compound & symmetry & functional & remark & result \\
\hline
Al1 Ga1 Y6 Zn4 & No. 12 & r2SCAN meta-GGA & - & length of lattice vector a 15.18 Å; lattice parameter b 5.047 Å; lattice constant c 8.755 Å; ρ$_{calc}$ 5.402 g cm⁻³; mean distance to the closest neighbouring atom 3.051 Å; conventional unit-cell parameter β 125.2 deg \\
ordered Ba$_{0.5}$Sr$_{0.5}$Te & No. 160 & AK13 & - & average high-frequency dielectric constant 4.744; polarization-averaged long-wavelength refractive index 2.178; birefringence (n$_{e}$ − n$_{o}$) 0.094 \\
Bi1 Lu1 O6 Sr2 & No. 225 & BLYP+D3 & - & formation energy -2.59 eV/atom \\
Ag2 Au1 Cu2 & No. 8 & rev-vdW-DF2 & doubtful: it includes the strain energy of another functional's geometry & formation energy 0.04 eV/atom \\